Simulation summary

orthorhombic TiCo2Zn3 (Cmmm) by DFT (PBEsol) -> magnetic moment per atom 0.20 μB/atom
tetragonal Cs2KCrBrCl5 (I4mm) by BEEF-vdW -> magnetic moment per atom 0.30 μB/atom
tetragonal BaVS2H (P4/mmm) by r2SCAN meta-GGA -> magnetic moment per atom 0.00 μB/atom
rhombohedral Ni4CoCu3O8 (R-3m) by r2SCAN meta-GGA (remark: doubtful) -> magnetic moment per atom 0.57 μB/atom
trigonal WTiCrC3 (P3m1) by DFT (PBEsol) -> magnetic moment per atom 0.08 μB/atom
monoclinic Mg4NiO5 (C2/m), spins up-up-down by PBEsol+U -> magnetic moment per atom 0.07 μB/atom
tetragonal MnAl4 (I4/m) by BLYP -> magnetic moment per atom 0.27 μB/atom
hexagonal Ir4Co5Ni (P-6m2) by DFT-LDA -> magnetic moment per atom 0.91 μB/atom
orthorhombic ZrCrSb (Pnma), +1.6% uniaxial strain along [010], other dimensions held by DFT (PBEsol) -> magnetic moment per atom 0.00 μB/atom
γ-manganese sulfide (P63mc), at 1.5 GPa by WC (remark: not the ground state; doubtful: differences from other cells or methods may come from unequal k-meshes, smearings or other settings) -> magnetic moment per atom 2.37 μB/atom
tetragonal V4Fe5Ge (P4/mmm) by DFT-LDA -> magnetic moment per atom 0.33 μB/atom
trigonal VPt2SSe5 (P3m1) by r2SCAN+rVV10 -> magnetic moment per atom 0.14 μB/atom
Ba3Cr2O8 (R-3m), +1.5% biaxial strain in the (10-10) plane by DFT (PBEsol) -> magnetic moment per atom 0.15 μB/atom
tetragonal Rh4Co2In2BC (I4/mmm) by PBEsol+SOC -> magnetic moment per atom 0.10 μB/atom
CoPd4Ni2Cu (P4mm), +2% biaxial strain in the (001) plane, other dimensions held by DFT (PBEsol) (remark: doubtful: the k-mesh, or the interpolation on it, may be too coarse) -> magnetic moment per atom 0.58 μB/atom
monoclinic NiVO4 (P2/c) by WC -> magnetic moment per atom 0.17 μB/atom
monoclinic Pd3CoPtNi5 (Pm), on the lattice of Fe3CoPtNi5 by BEEF-vdW -> magnetic moment per atom 0.60 μB/atom
Fe4CoPd2Ni (I4/mmm), -1.2% biaxial strain in the (001) plane by DFT (PBEsol) -> magnetic moment per atom 1.72 μB/atom
tetragonal SmLa2O4Cl (P4/mmm) by PBEsol+U -> magnetic moment per atom 0.63 μB/atom
In5MnPt6 (Immm) by HSE06 hybrid DFT -> magnetic moment per atom 0.40 μB/atom
hexagonal MnSiN2 (manganese silicon nitride) (P63/mmc), on the lattice of MnCN2 by MS2 -> magnetic moment per atom 0.76 μB/atom
orthorhombic TaCrIrNi (Pmmm) by DFT-LDA -> magnetic moment per atom 0.00 μB/atom
rhombohedral Ca4CoSe5 (R-3m) by DFT (PBEsol) -> magnetic moment per atom 0.10 μB/atom
tetragonal Ag2MnSiS4 (I-42m), spins 120° spiral by r2SCAN meta-GGA -> magnetic moment per atom 0.00 μB/atom